Crystal; Symmetry; Method; Result
S1 Si1 Te2 Y4; P2/m; r2SCAN+rVV10; resistivity times mean free path along worst axis 46.5 ×10⁻¹⁶ Ω m²
Cu1 Si1 Ti1; P-62m; DFT (r2SCAN); resistivity times mean free path along worst axis 72.6 ×10⁻¹⁶ Ω m²
Ni4 Pt1; I4/m; DFT (r2SCAN); "resistivity times mean free path along worst axis 6.67 ×10⁻¹⁶ Ω m²; spin polarisation of current 28 %"
Al1 Au2 Mg3; Ibam; DFT (r2SCAN); resistivity times mean free path along worst axis 16.3 ×10⁻¹⁶ Ω m²